Calculated properties

| formula | symmetry | functional | mean atomic volume [Å3/atom] |
|---|---|---|---|
| LaMnOTe2 | C2/m | DFT (r2SCAN) | 23 |
| Ca2ZnHfS5 | Cmc21 | DFT (r2SCAN) | 21 |
| Zr2Zn3 | P4/mbm | DFT (r2SCAN) | 18 |
| C16H15N3OS | P-1 | r2SCAN+rVV10 | 10 |